Calculated properties

The (010) facet of monoclinic Bi3AsS3 (P21/m) (d_slab = 8.2 Å) was studied in HISS, where its computed band-gap energy equals 1.11 eV.

Within r2SCAN, a neutral missing titanium atom (v_Ti) (13-fold site) in hexagonal In2FeTi6 (P-62m) (relative to the pure elements, supercell of 27 atoms) is found to have a formation energy of 1.95 eV.

Within SevenNet-0 (machine-learned potential), the (100) surface of Nb2Ni (I4/mcm) (9.2 Å film) is found to have a surface energy γ of 2.26 J/m2.

A tellurium atom occupying a selenium lattice site (Te_Se) in cubic Bi2Ni3Se2 (I213) (1 of 8 replaced) was studied in OFR2, where its density of states within about 0.4 eV of the Fermi energy equals 0.369 states/eV per atom.

Within r2SCAN, a neutral La-on-Cu antisite (8-fold site) in LaCu4Ga6 (P-6m2) (33-atom cell, from the pure elements) is found to have a formation energy of 2.11 eV.

Within vdW-DF2, a neutral missing hydrogen atom (v_H) in kapellasite (H6Cu3ZnO6Cl2) (cell size N_atoms = 36) is found to have a net spin magnetization integrated over the cell of 4.999 μB and a maximum local spin moment of 0.617 μB.

Within r2SCAN+D3(BJ), an atomically thin sheet of orthorhombic InSb3S6 (Cmc21) (1 layer thick) is found to have an electron affinity χ of 4.25 eV.

TiB2 (P-3m1) was studied in r2SCAN, where its unit cell dimension a equals 3.025 Å and its length of lattice vector c equals 3.222 Å.

Within PBEsol, rhombohedral V2TaN3 (R32) is found to have an aggregate compressional wave velocity V_P of 8.419 km s⁻¹, a S-wave velocity of the polycrystalline material of 5.095 km s⁻¹ and a Debye temperature from elastic constants of 800.5 K.

A hydrogen atom occupying an oxygen lattice site (H_O) (5-fold site) in trigonal Rb2Sb2Al2O7 (P-3m1) (1 of 14 replaced) was studied in TASK, where its computed maximum gap around the Fermi energy equals 2.194 eV and its computed HOMO-LUMO gap equals 1.565 eV.

Within PBEsol, a cadmium atom occupying a mercury lattice site (Cd_Hg) in a sheet of HgI2 (1 of 8 replaced) is found to have a computed maximum gap around the Fermi energy of 2.042 eV and a computed HOMO-LUMO gap of 2.042 eV.

Within mBEEF, Al2BP2As (I-4m2) is found to have a CBM effective mass of 0.37 m_0.

Within r2SCAN+SOC, the (100) facet of monoclinic Zn7Ir3 (C2/m) (d_slab = 20.0 Å) (remark: doubtful: it includes the strain energy of another functional's geometry) is found to have a surface energy γ of 1.84 J/m2.

Within GW (G0W0@HSE06), LiNbO3-type ZnSnO3 (R3c) is found to have a computed maximum gap around the Fermi energy of 3.676 eV and a computed HOMO-LUMO gap of 3.676 eV. In the lab, it shows a band gap of 3.4 eV.

Within r2SCAN+D3(BJ)-ATM, trigonal Al3GaN3As (P3m1) is found to have a mean atomic volume of 13.0 Å3/atom.

Within r2SCAN, a neutral missing titanium atom (v_Ti) (site 1 of 3) in trigonal WTiCN (P3) (relative to the pure elements, supercell of 36 atoms) is found to have a formation energy of 6.92 eV.

A neutral missing oxygen atom (v_O) (6-fold site) in tetragonal ReCoSr2O6 (I4/m) (cell size N_atoms = 30) was studied in PBEsol (remark: doubtful), where its mean outward displacement of first-shell atoms from the defect site equals 0.018 Å and its max. displacement of host atoms equals 0.152 Å.

Within HISS, the (001) facet of tetragonal ScYN2 (I41/amd) (d_slab = 11.6 Å) (remark: doubtful: it includes the strain energy of another functional's geometry) is found to have a surface energy γ of 1.22 J/m2.

Within BEEF-vdW, a neutral missing nickel atom (v_Ni) in trigonal Al3NiCo2 (P3m1) (cell size N_atoms = 54) is found to have a density of states within about 0.4 eV of the Fermi energy of 0.679 states/eV per atom, a spin polarization near E_F of -41.96 %, a net spin magnetization integrated over the cell of 22.79 μB and a maximum local spin moment of 1.457 μB.

Within AM05, a neutral missing germanium atom (v_Ge) (next to 2 Ge, 2 Ir and 4 Ni) in orthorhombic NiIrGe2 (Pmc21) (relative to the pure elements, supercell of 32 atoms) (remark: doubtful: it includes the strain energy of another functional's geometry) is found to have a formation energy of 3.14 eV.

Within r2SCAN, neutral interstitial hydrogen (H_i) in tetragonal Zn2Ru2YC (P4/mmm) (relative to the pure elements, supercell of 24 atoms) is found to have a formation energy of 0.01 eV.

A neutral missing chlorine atom (v_Cl) in monoclinic ZrCl2I2 (P2/c) (cell size N_atoms = 30) was studied in HSEsol, where its computed maximum gap around the Fermi energy equals 1.785 eV, its computed HOMO-LUMO gap equals 1.044 eV, its net spin magnetization integrated over the cell equals 1 μB and its maximum local spin moment equals 0.563 μB.

Ti6CoSe2 (P-62m) was studied in PBEsol, where its heat of formation equals -0.75 eV atom⁻¹.

A neutral missing sulfur atom (v_S) in trigonal ZnBaS2O8 (P-3) (cell size N_atoms = 36) was studied in M05-2X, where its computed maximum gap around the Fermi energy equals 6.422 eV, its computed HOMO-LUMO gap equals 6.422 eV, its net spin magnetization integrated over the cell equals 6 μB and its maximum local spin moment equals 1.326 μB.

Within HSE06, the (0001) facet of trigonal In2Hf6N (P-3m1) (d_slab = 5.1 Å) is found to have a computed band-gap energy of 0.00 eV.

orthorhombic GaCu6Ge (Pmm2) was studied in r2SCAN-L, where its density of states within about 0.4 eV of the Fermi energy equals 0.302 states/eV per atom.

Within HSEsol, the (100) facet of tetragonal InAg8 (I4/mmm) (d_slab = 4.3 Å) (remark: doubtful: it includes the strain energy of another functional's geometry) is found to have a surface energy γ of 1.10 J/m2.

A silver atom occupying a tantalum lattice site (Ag_Ta) in CrB-type TaB (1 of 14 replaced) was studied in mBEEF (remark: doubtful: it includes the strain energy of another functional's geometry), where its ΔE_sub equals 4.26 eV.

A chlorine atom occupying a tellurium lattice site (Cl_Te) (site 3 of 3) in rhombohedral MgTe (R3m) (1 of 12 replaced) was studied in RS-DDH (remark: doubtful), where its net spin magnetization integrated over the cell equals 0.500 μB and its maximum local spin moment equals 0.017 μB.

Within r2SCAN, a tin atom occupying a nickel lattice site (Sn_Ni) in rhombohedral NiBa3O4 (R-3c) (1 of 4 replaced) is found to have a unit cell dimension a of 7.836 Å, a length of lattice vector c of 17.11 Å, a ⟨d⟩ from the doped site to its 3 NNs of 2.036 Å and a change in average atomic volume of 2.868 %.

Within PBEsol, a lead atom occupying a hafnium lattice site (Pb_Hf) (8-fold site) in hexagonal Hf5Ge3 (P63/mcm) (1 of 20 replaced) (remark: doubtful: two programs disagree under PBEsol) is found to have a ΔE_sub of 3.24 eV.

Se substituting for Cd in Ag2CdSiS4 (Pmn21) (1 in 4) was studied in r2SCAN, where its unit cell dimension a equals 7.832 Å, its lattice parameter b equals 6.866 Å, its length of lattice vector c equals 6.684 Å, its ⟨d⟩ from the doped site to its 4 NNs equals 2.709 Å and its change in average atomic volume equals 0.952 %.